* rock-salt strontium monoxide: HSE top Γ-point phonon frequency ν_max with the long-range dipole-dipole (LO-TO) correction 474 cm⁻¹, LO phonon frequency at Γ 474 cm⁻¹ [observed: zone-centre LO phonon 487 cm⁻¹ (approximate, from high-frequency cut-off, second-order Raman)]
* CeWO4Cl (space group Pc), geometry optimized at the r²SCAN+U level: r²SCAN0 calculated E_gap 4.08 eV
* caesium (space group Fm-3m): rVV10 a-axis length 7.400 Å
* KInSe2 (space group C2/c): HSEsol ΔE_f -1.04 eV per atom